The complex formed by Ga at a substitutional site and Au at a substitutional site in diamond cubic Si (charge -1, spin 1/2, about Cs symmetry, nucleus: Si with 4 Si at 2.35 to 2.37 Å, 2.36 Å from the atom with the most spin, mean of 2 alike) was studied in DD-PBE0 on HSE06 geometries, where its local spin population from Voronoi analysis equals 0.039 electrons.
Within r²SCAN+rVV10 + SOC, Sb_Se defect in a free-standing 1T-SnSe<sub>2</sub> monolayer (remark: a shallow level, mostly set by the cell's size; depends on the cell's size; such values missed their lab check) is found to have a donor level (0/+1) above E<sub>v</sub> of 0.75 eV, a donor level (0/+1) below E<sub>c</sub> of 0.33 eV and a (+1/0) transition level referenced to vacuum of -5.55 eV.